## Mg2Sb2Sr [P-3m1], temperature: 300, grain: 2
Boltzmann equation in r2SCAN+rVV10 results
mean lattice thermal conductivity at 300 K by the Boltzmann equation in r2SCAN: 8.10 W/(m K)
lattice thermal conductivity in its worst direction at 300 K by the Boltzmann equation in r2SCAN: 7.78 W/(m K)
ratio of the best direction's lattice thermal conductivity to the worst's at 300 K by the Boltzmann equation in r2SCAN: 1.06
mean width of the phonons, as a share of their frequency, at 300 K by the Boltzmann equation in r2SCAN: 0.89 %
share of the lattice thermal conductivity that is tunnelling between modes at 300 K by the Boltzmann equation in r2SCAN: 0.86 %
mean lattice thermal conductivity in grains of 2 nm at 300 K by the Boltzmann equation in r2SCAN: 0.677 W/(m K)

## MoN2Y [P-1], temperature: 300
Boltzmann equation in r2SCAN results
mean lattice thermal conductivity at 300 K by the Boltzmann equation in r2SCAN: 16.24 W/(m K)
lattice thermal conductivity in r2SCAN at 300 K in the worst direction: 11.71 W/(m K)
ratio of the lattice thermal conductivity in r2SCAN at 300 K in the best direction to that in the worst: 1.64
mean width of the phonons, as a share of their frequency, in r2SCAN at 300 K: 0.6 %
share of the lattice thermal conductivity that is tunnelling between modes at 300 K by the Boltzmann equation in r2SCAN: 1.42 %

## HfO2 [Pca21], temperature: 300, grain: 1
Boltzmann equation in r2SCAN results
mean lattice thermal conductivity at 300 K by the Boltzmann equation in r2SCAN: 11.02 W/(m K)
lattice thermal conductivity in its worst direction at 300 K by the Boltzmann equation in r2SCAN: 10.27 W/(m K)
ratio of the best direction's lattice thermal conductivity to the worst's at 300 K by the Boltzmann equation in r2SCAN: 1.20
mean width of the phonons, as a share of their frequency, at 300 K by the Boltzmann equation in r2SCAN: 1.66 %
share of the lattice thermal conductivity that is tunnelling between modes at 300 K by the Boltzmann equation in r2SCAN: 3.39 %
mean lattice thermal conductivity in grains of 1 nm at 300 K by the Boltzmann equation in r2SCAN: 1.45 W/(m K)
measured: HfO2 (phase not stated): thermal conductivity 1.7 W/(m K) (typical insulator ceramic)

## Ag2CdZn3Ga2S8 [P-4], temperature: 300
Boltzmann equation in r2SCAN+rVV10 results
mean lattice thermal conductivity at 300 K by the Boltzmann equation in r2SCAN: 3.04 W/(m K)
lattice thermal conductivity in its worst direction at 300 K by the Boltzmann equation in r2SCAN: 2.41 W/(m K)
ratio of the best direction's lattice thermal conductivity to the worst's at 300 K by the Boltzmann equation in r2SCAN: 1.40
mean width of the phonons, as a share of their frequency, in r2SCAN with dispersion forces at 300 K: 1.7 %
share of the lattice thermal conductivity that is tunnelling between modes in r2SCAN with dispersion forces at 300 K: 4.34 %